Simulation summary

Crystal  Space group  Method  Effective mass of electrons [mₑ]
Na$_{4}$YNp$_{3}$Se$_{8}$  R$\bar{3}$m, rhombohedral  r2SCAN+rVV10  0.48